First-principles data

| Compound | System | Functional | Remark | Change in standard Gibbs free energy at 25 °C [kJ/mol] |
|---|---|---|---|---|
| aqueous conversion of [Bi(H2O)8]³⁺ (square antiprismatic, singlet) to [Bi(H2O)7]³⁺ (capped trigonal prismatic, singlet) | water gained or lost referenced to the liquid | r2SCAN-D4/SMD//B3LYP-D4 with no outer waters | not checked against measurements | 18.5 |
| aqueous conversion of [Zr(H2PO4)(OH)(H2O)6]²⁺ (dodecahedral, singlet, ligand bound by 1 phosphoryl O, protonated at phosphoryl O ×2) to [Zr(HPO4)(H2O)6]²⁺ (square antiprismatic, singlet, ligand bound by 2 phosphoryl O, protonated at phosphoryl O) | balanced by liquid water; ligand, in any protonation state: phosphate | ωB97M-V/SMD//B3LYP-D4 with 12 explicit outer waters and a learned potential's vibrations | not checked against measurements; unsure by about 10 kJ/mol | 26.0 |